Calculated properties

Calculations on a neutral missing oxygen atom (VO) (3-fold site) in ScRbSe2O6 (space group #186) (relative to the pure elements, supercell of 40 atoms) with r2SCAN+rVV10 (remark: doubtful: it includes the strain energy of another functional's geometry) yield a formation energy E_f of 3.1 eV.
Calculations on a neutral missing niobium atom (VNb) (site 3 of 3) in Nb5Te (space group #65) (24-atom cell, Nb-rich growth conditions) with DFT (PBEsol) yield a formation energy E_f of 2.9 eV.
With DFT (PBEsol), we obtain for a neutral missing silver atom (VAg) in InZnAg (space group #156) (relative to the pure elements, supercell of 27 atoms) a formation energy E_f of 0.6 eV.
With DFT-LDA, we obtain for a neutral missing indium atom (VIn) (site 1 of 5) in Al2GaIn5As8 (space group #6) (relative to the pure elements, supercell of 32 atoms) (remark: doubtful: it includes the strain energy of another functional's geometry) a formation energy E_f of 3.4 eV.